6H-zinc sulphide (No. 186), neutral Znᵢ defect, in the sulfur-rich limit, using a cell of 36 atoms
functional: PBEsol
remark: doubtful: it includes the strain energy of another functional's geometry
defect formation enthalpy ΔH_f: 4.2 eV

monoclinic Ta₂NbVO₁₀ (No. 6)
functional: PET-OMat-S (machine-learned potential)
highest Γ-point phonon frequency of the simulation cell: 903.9 cm^-1